With r2SCAN, we obtain for La<sub>2</sub>PtO<sub>4</sub> [Cmce] (300 K) a median speed of heat-carrying phonons along the highest-κ direction of 2.1 km/s and a median relaxation time τ of the heat carriers in the direction of maximum thermal conductivity of 9.9 ps.
Calculations on FeGe [C2/m] (300 K) with r2SCAN yield a frequency below which phonons contribute 50% of κ<sub>L</sub> in 100 nm grains of 95 cm⁻¹ and a frequency below which phonons contribute 90% of κ<sub>L</sub> in 100 nm grains of 215 cm⁻¹.
Calculations on CuGaTeS [I2<sub>1</sub>2<sub>1</sub>2<sub>1</sub>] with r2SCAN yield a vibrational free energy at 50 K of 30 meV/atom, a vibrational free energy at 100 K of 25 meV/atom, a vibrational free energy at 200 K of 4 meV/atom, a vibrational free energy at 298 K of -27 meV/atom, a vibrational free energy at 600 K of -168 meV/atom and a vibrational free energy at 1000 K of -413 meV/atom.
Calculations on pseudowollastonite-type SrGeO<sub>3</sub> with r2SCAN yield an avg. on-site spring constant k of Sr of 106 N/m, an avg. on-site spring constant k of Ge of 600 N/m and an avg. on-site spring constant k of O of 241 N/m.
Calculations on MgCr<sub>2</sub>O<sub>6</sub> [Amm2] with r²SCAN+U and HSE06 yield a k²_max (thickness-shear mode) of 5.0 %, a thin-film piezo coefficient e31f (max.) of 0.38 C/m² and a (e<sub>31</sub>,f²/ε)_max of 3.5 GPa.
With r²SCAN+SOC, we obtain for electrons in BaZn3V2O8(OH)2 [R-3m] a thermopower S with 1e+18 carriers/cm³ at 600 K of -771 μV K⁻¹, a thermopower S with 1e+19 carriers/cm³ at 600 K of -572 μV K⁻¹, a thermopower S with 1e+20 carriers/cm³ at 600 K of -374 μV K⁻¹ and a thermopower S with 1e+21 carriers/cm³ at 600 K of -175 μV K⁻¹.
Calculations on Fe(C<sub>4</sub>H<sub>4</sub>N<sub>8</sub>)(SCN)<sub>2</sub>·2H<sub>2</sub>O [P-1] with r²SCAN+rVV10 and r²SCAN yield a ⟨ħω_LO⟩ of 46 meV.
With r²SCAN+U, we obtain for YMn3(BO3)4 [R3] (at T = 300 K) a percentage ratio of third-order to harmonic forces under classical thermal sampling of 13, a Γ<sub>4ph</sub> as a percentage of Γ<sub>total</sub> for heat-carrying phonons of 6 and a 100 × κ<sub>C</sub>/(κ<sub>P</sub> + κ<sub>C</sub>) of 16.
With r²SCAN+rVV10, we obtain for NiTe [R-3m] a root-mean-square displacement of Ni along one axis at 298 K of 0.100 angstrom and a root-mean-square displacement of Te along one axis at 298 K of 0.100 angstrom.
With r2SCAN, we obtain for Ba<sub>3</sub>Ti<sub>3</sub>O<sub>6</sub>(BO<sub>3</sub>)<sub>2</sub> [P-62m] a highest frozen-ion linear electro-optic coefficient of 0.45 pm/V.
Calculations on BaMoF5 [C2/c] with r²SCAN+U yield an ω<sub>max</sub> of 594 cm⁻¹ and a zone-center wavenumber ν<sub>LO</sub> of the highest longitudinal mode of 594 cm⁻¹.
Calculations on conduction electrons in CdZnSeS [R3m] with r²SCAN+SOC yield a highest power factor normalised by the relaxation time at 300 K of 1.5 ×10¹⁰ W/(m K² s), a highest power factor normalised by the relaxation time at 600 K of 4.1 ×10¹⁰ W/(m K² s) and a highest power factor normalised by the relaxation time at 900 K of 7.3 ×10¹⁰ W/(m K² s).
With r²SCAN+rVV10, we obtain for Ag3ReCl8 [C222] a Re–Cl nearest-neighbor distance of 2.35 angstrom and an Ag–Cl nearest-neighbor distance of 2.48 angstrom.
With r²SCAN+rVV10 and r²SCAN, we obtain for SnHPO<sub>3</sub> [Cc] a C<sub>11</sub> of 80.9 GPa, a C<sub>12</sub> of 13.6 GPa, a C<sub>13</sub> of 14.8 GPa, a C<sub>22</sub> of 38.3 GPa, a C<sub>23</sub> of 8.8 GPa and a C<sub>33</sub> of 42.7 GPa.
Calculations on YP<sub>7</sub> [P2<sub>1</sub>/c] with r²SCAN+SOC (remark: The undoped crystal's own electrons and holes change the coefficient by 10 μV/K or more up to 10¹⁸ per cm³ at 600 K and up to 10¹⁹ at 900 K, and the second set's often at heavier doping and lower temperature too. Those values, of which some even have their sign reversed, hang on the gap, and on giving electrons and holes the same relaxation time. r2SCAN usually makes a gap too narrow. HSE06 gives these bands a gap of 1.14 eV) yield a Seebeck coefficient at zero doping and 600 K with 1/τ(E) ∝ DOS(E) of -236 μV K⁻¹ and a Seebeck coefficient at zero doping and 900 K with 1/τ(E) ∝ DOS(E) of -234 μV K⁻¹.
Calculations on conduction electrons in cotunnite-type BaH<sub>2</sub> with r²SCAN+SOC yield a highest power factor normalised by the relaxation time at 300 K of 13 ×10¹⁰ W/(m K² s), a highest power factor normalised by the relaxation time at 600 K of 36 ×10¹⁰ W/(m K² s) and a highest power factor normalised by the relaxation time at 900 K of 61 ×10¹⁰ W/(m K² s).
With r2SCAN, we obtain for Rb6Au2I3Br [C2/m] a per-axis u<sub>rms</sub> of Br at T = 0 K of 5.9 pm, a per-axis u<sub>rms</sub> of Br at T = 300 K of 18.6 pm, a per-axis u<sub>rms</sub> of Rb at T = 0 K of 5.8 pm, a per-axis u<sub>rms</sub> of Rb at T = 300 K of 19.0 pm, a per-axis u<sub>rms</sub> of I at T = 0 K of 5.4 pm and a per-axis u<sub>rms</sub> of I at T = 300 K of 19.0 pm.
Calculations on hole-type charge carriers in Sr<sub>2</sub>WO<sub>5</sub> [Pnma] with HSE06+SOC yield a highest power factor normalised by the relaxation time at 300 K of 11 ×10¹⁰ W/(m K² s), a highest power factor normalised by the relaxation time at 600 K of 14 ×10¹⁰ W/(m K² s) and a highest power factor normalised by the relaxation time at 900 K of 14 ×10¹⁰ W/(m K² s).
With r2SCAN, we obtain for enargite-type Cu<sub>3</sub>PSe<sub>4</sub> (300 K) a percentage ratio of third-order to harmonic forces under classical thermal sampling of 24, a Γ<sub>4ph</sub> as a percentage of Γ<sub>total</sub> for heat-carrying phonons of 11 and a 100 × κ<sub>C</sub>/(κ<sub>P</sub> + κ<sub>C</sub>) of 4.
Calculations on Cu2HgSiSe2S2 [C2] with r2SCAN yield an average electronic dielectric constant of 9.63.
Calculations on BiAlF<sub>6</sub> [R-3] with r2SCAN yield a highest longitudinal-optic (LO) polar mode frequency of 692 cm⁻¹.
Calculations on AgCu<sub>2</sub>TaSe<sub>4</sub> [P-42m] with r²SCAN+rVV10 and r²SCAN yield a k²_max (thickness-shear mode) of 0.8 %, a thin-film piezo coefficient e31f (max.) of 0.12 C/m² and a (e<sub>31</sub>,f²/ε)_max of 0.28 GPa.
With r2SCAN, we obtain for Bi<sub>2</sub>(CO<sub>3</sub>)<sub>3</sub> [I2<sub>1</sub>3] (remark: without LO-TO splitting) a highest-frequency Γ mode without LO–TO splitting of 1499 cm⁻¹.
With r2SCAN, we obtain for HfZrTiPd<sub>4</sub>As<sub>4</sub> [Pm] (600 K) a 50% thermal conductivity accumulation frequency of 41 cm⁻¹ and a 90% thermal conductivity accumulation frequency of 75 cm⁻¹.
Calculations on pyrite-type ZnSe<sub>2</sub> with r2SCAN yield an ω<sub>max</sub> of 274 cm⁻¹, an average phonon frequency ⟨ω⟩ of 134 cm⁻¹, a Debye temperature Θ<sub>D</sub> based on the mean phonon frequency ⟨ω⟩ of 257 K, a maximum phonon gap width Δω<sub>max</sub> of 88 cm⁻¹, a zero-point energy of 24.9 meV/atom and a gravimetric heat capacity at constant volume (298 K) of 0.322 J/(g K).
Calculations on SrMg [Pm-3m] with r2SCAN yield a root-mean-square displacement of Sr along one axis at 298 K of 0.139 angstrom and a root-mean-square displacement of Mg along one axis at 298 K of 0.170 angstrom.
With HSE06+SOC, we obtain for conduction electrons in B8 MgTe a highest power factor normalised by the relaxation time at 300 K of 4.5 ×10¹⁰ W/(m K² s), a highest power factor normalised by the relaxation time at 600 K of 13 ×10¹⁰ W/(m K² s) and a highest power factor normalised by the relaxation time at 900 K of 23 ×10¹⁰ W/(m K² s).
With r2SCAN, we obtain for K<sub>2</sub>SrP<sub>4</sub>O<sub>12</sub> [I-4] (300 K) a 50% thermal conductivity accumulation frequency of 44 cm⁻¹ and a 90% thermal conductivity accumulation frequency of 177 cm⁻¹.
With r²SCAN+U, we obtain for SrFe(PO<sub>4</sub>)F<sub>2</sub> [P2<sub>1</sub>/c] (300 K) a 50% thermal conductivity accumulation frequency of 87 cm⁻¹ and a 90% thermal conductivity accumulation frequency of 383 cm⁻¹.
With HSE06+SOC, we obtain for conduction electrons in Ba<sub>2</sub>MgC<sub>6</sub>O<sub>6</sub>N<sub>6</sub> [R-3] a thermopower S with 1e+18 carriers/cm³ at 600 K of -734 μV K⁻¹, a thermopower S with 1e+19 carriers/cm³ at 600 K of -536 μV K⁻¹, a thermopower S with 1e+20 carriers/cm³ at 600 K of -338 μV K⁻¹ and a thermopower S with 1e+21 carriers/cm³ at 600 K of -150 μV K⁻¹.
Calculations on ZnFeIrO<sub>6</sub> [P-31c] with r²SCAN+U (remark: may be too low, without LO-TO splitting) yield an ω<sub>max</sub> of 702 cm⁻¹.
With r2SCAN, we obtain for Cu<sub>2</sub>MgSiS<sub>4</sub> [I-42m] a largest component of the Pockels tensor of 0.58 pm/V, a maximum n³r of 8.80 pm/V and a maximum n³r/ε with ε along the applied field of 1.07 pm/V.